formula, space group, case, functional, remark, result
monoclinic AlNbO4, C2/m, self-trapped electron, r2SCAN, -, polaron binding energy 0.42 eV; E_c − E_t 1.25 eV; lattice distortion energy 0.83 eV; barrier height for site-to-site hopping 0.12 eV
orthorhombic CdO4Zn3, Pmn2_1, self-trapped electron polaron, r2SCAN, no self-trapped carrier was found, polaron binding energy 0.00 eV
orthorhombic AgVO3·H2O, Pnma, hole trapped by its own lattice distortion, r2SCAN+rVV10, -, polaron binding energy 0.59 eV; energy level above the valence band maximum 1.20 eV; lattice distortion energy 0.61 eV; barrier height for site-to-site hopping 0.10 eV
hexagonal CuLa3S7Si, P6_3, self-trapped electron polaron, r2SCAN, no self-trapped carrier was found, polaron binding energy 0.00 eV
orthorhombic BeGeN2, Pna2_1, hole trapped by its own lattice distortion, r2SCAN, no self-trapped carrier was found, polaron binding energy 0.00 eV
Ruddlesden-Popper Al2La2O7Sr, -, hole trapped by its own lattice distortion, r2SCAN, -, polaron binding energy 0.51 eV; energy level above the valence band maximum 1.64 eV; lattice distortion energy 1.13 eV
wurtzite CdTe, P63mc, self-trapped hole, r2SCAN+rVV10, no self-trapped carrier was found, polaron binding energy 0.00 eV
tetragonal CaGeLi2O4, I-42m, hole trapped by its own lattice distortion, r2SCAN, -, polaron binding energy 0.67 eV; energy level above the valence band maximum 2.09 eV; lattice distortion energy 1.42 eV
α-As2BaZn2, Pnma, hole trapped by its own lattice distortion, r2SCAN, no self-trapped carrier was found, polaron binding energy 0.00 eV
rhombohedral La6MoO12, R-3, self-trapped electron polaron, r2SCAN, -, polaron binding energy 0.79 eV; E_c − E_t 1.70 eV; lattice distortion energy 0.91 eV
Cu2CdSiSe2S2, C2, self-trapped hole, r2SCAN, no self-trapped carrier was found, polaron binding energy 0.00 eV
cubic antiperovskite ClNa3O, -, hole trapped by its own lattice distortion, r2SCAN, -, polaron binding energy 0.96 eV; energy level above the valence band maximum 2.20 eV; lattice distortion energy 1.24 eV; barrier height for site-to-site hopping 0.15 eV
hexagonal O2SSc2, P6_3/mmc, hole trapped by its own lattice distortion, r2SCAN, no self-trapped carrier was found, polaron binding energy 0.00 eV
Na3As, P63/mmc, self-trapped electron, r2SCAN, no self-trapped carrier was found, polaron binding energy 0.00 eV
Ga7BN8, Cm, self-trapped hole, r2SCAN, no self-trapped carrier was found, polaron binding energy 0.00 eV
SI2O6, C2/c, self-trapped hole, r2SCAN+rVV10, -, polaron binding energy 0.56 eV; energy level above the valence band maximum 1.57 eV; lattice distortion energy 1.01 eV; barrier height for site-to-site hopping 0.10 eV
AgMg2InS4, I-42m, self-trapped electron, r2SCAN, no self-trapped carrier was found, polaron binding energy 0.00 eV
orthorhombic Au2O7Se2, Pba2, self-trapped electron polaron, r2SCAN+rVV10, -, polaron binding energy 0.14 eV; E_c − E_t 0.78 eV; lattice distortion energy 0.64 eV; barrier height for site-to-site hopping 0.14 eV
Na4HgP2, R-3m, self-trapped hole, r2SCAN+rVV10, no self-trapped carrier was found, polaron binding energy 0.00 eV
monoclinic CdMg2Se3, Cc, hole trapped by its own lattice distortion, r2SCAN+rVV10, no self-trapped carrier was found, polaron binding energy 0.00 eV
orthorhombic B10CaH4Li4O20, Pnc2, self-trapped electron polaron, r2SCAN, -, polaron binding energy 0.99 eV; E_c − E_t 3.42 eV; lattice distortion energy 2.43 eV; barrier height for site-to-site hopping 0.99 eV
ErBi2O4Cl, P4/mmm, self-trapped electron, r2SCAN, no self-trapped carrier was found, polaron binding energy 0.00 eV
rhombohedral CaMgSe2, R-3m, self-trapped electron polaron, r2SCAN, no self-trapped carrier was found, polaron binding energy 0.00 eV
monoclinic F7Sb2, P2_1/m, hole trapped by its own lattice distortion, r2SCAN+rVV10, -, polaron binding energy 1.21 eV; energy level above the valence band maximum 2.96 eV; lattice distortion energy 1.75 eV; barrier height for site-to-site hopping 0.44 eV